Simulation summary

Within r2SCAN+rVV10, the reaction Si-N + CH3OH → Si-OCH3 + H-N of one molecule with one Si-N bond in amorphous SiBCN network in which 8% of the atoms are hydrogen (simulation cell Si₂₈B₂₄N₅₄C₈H₁₀) (at the saddle point of the reaction at a single typical 1.75 Å bond, target Si 4-fold coordinated by N, leaving N 3-fold by Si at 99° and 125° to the bond) (remark: the glass is a bond-switching model; other bonds change too; the attacked bond doesn't fully break) is found to have an imaginary normal-mode frequency with the remainder of the glass matrix immobilized of 498 cm^-1, a distance of the departing nitrogen atom from the attacked silicon atom of 1.82 Å, an internuclear distance r between the attacked silicon and the oxygen of the attacking molecule of 2.66 Å, an interatomic distance between the reacting molecule's O and the migrating H of 1.42 Å and a N(leaving)–H(transferred) distance of 1.15 Å.
Within r2SCAN+rVV10, the reaction Te-O + NH3 → Te-NH2 + H-O of one molecule with one Te-O bond in amorphous-phase TeO₂ (at one 1.84 Å bond picked for a low transition state, with the attacked Te bonded to 4 O, and the leaving O to 1 Te, at the transition state) (remark: a learned potential made the glass; the attacked bond doesn't fully break) is found to have an imaginary normal-mode frequency with the remainder of the glass matrix immobilized of 1173 cm^-1, a distance of the departing oxygen atom from the attacked tellurium atom of 1.95 Å, an internuclear distance r between the attacked tellurium and the nitrogen of the attacking molecule of 2.12 Å, an interatomic distance between the reacting molecule's N and the migrating H of 1.29 Å and an O(leaving)–H(transferred) distance of 1.21 Å.
Within r2SCAN+rVV10, the reaction Si-O + CH3OH → Si-OCH3 + H-O of one molecule with one Si-O bond in amorphous SiOCN network in which 11% of the atoms are hydrogen (simulation cell Si₄₀O₄₀N₁₈C₁₀H₁₄) (at one 1.68 Å bond picked for a low product, with the attacked Si bonded to 2 O, 1 N and 1 C, and the leaving O to 2 Si at an angle of 153° to the bond, at the transition state) (remark: the glass is a bond-switching model) is found to have an imaginary normal-mode frequency with the remainder of the glass matrix immobilized of 161 cm^-1, a distance of the departing oxygen atom from the attacked silicon atom of 2.24 Å, an internuclear distance r between the attacked silicon and the oxygen of the attacking molecule of 1.87 Å, an interatomic distance between the reacting molecule's O and the migrating H of 1.03 Å and an O(leaving)–H(transferred) distance of 1.42 Å.
The reaction Sn-O + H2 → Sn-H + H-O of one molecule with one Sn-O bond in amorphous ZnSnO3 (at one 1.96 Å bond picked for a low transition state, with the attacked Sn bonded to 5 O, and the leaving O to 2 Zn and 1 Sn at angles of 104° and 124° to the bond, at the transition state) was studied in r2SCAN+rVV10 (remark: a learned potential made the glass; reducing the cations instead may be far more favourable; the attacked bond doesn't fully break; a higher saddle may lie on the way), where its imaginary normal-mode frequency with the remainder of the glass matrix immobilized equals 582 cm^-1, its distance of the departing oxygen atom from the attacked tin atom equals 2.05 Å, its r(Sn_attacked–H_mol) for the molecule's attacking atom equals 2.56 Å, its attacking hydrogen–transferred hydrogen separation equals 1.06 Å and its O(leaving)–H(transferred) distance equals 1.15 Å.